Formula  Symmetry  Functional  Energy of formation [eV per atom]
monoclinic Mg4Cu3AgAl4  P2/m  DFT-PBEsol  -0.18
KInO2  R3m  optB86b-vdW  -1.76